Computed values

amorphous SiO$_2$ surface with OH at an areal density of 4.1 nm⁻², C atom (in C4H12NSi; bonded to 3 H and Si; one of 2 alike) of the adsorbed product of the step O-H* + SiMe2(NMe2)2 → O-SiMe2(NMe2)* + HNMe2, coverage 0.69 per nm²
functional: PBEsol ΔSCF on r2SCAN+rVV10 geometries
remark: its lab check passed, but had no case like this; one small patch, and a learned potential made the glass; the surface is metastable, as it has a lower form; the product may have lower forms
C 1s BE (vs. E$_{vac}$ of the adsorbate-free surface, one-point calibration to experiment): 290.00 eV